First-principles data

[PBEsol] Sr-In-Bi compound Sr2In3Bi2 [C2/m, #12], (110) surface, 9.5 Å film: mean distance to the nearest neighbour = 3.095 Å, distance between the film's outermost nuclei = 7.689 Å, shortest distance between two atoms = 2.933 Å
[PBEsol] PdNb2Te6 (palladium niobium telluride), Sn incorporated on the Nb sublattice (Sn_Nb) in a sheet, 1 in 6: substitution energy = 2.33 eV